DFT results

| compound | symmetry | method | bulk modulus K [GPa] |
|---|---|---|---|
| orthorhombic indium aluminum nitride (InAl2N3) | Cmc2_1, #36 | DFT (r2SCAN) | 186 |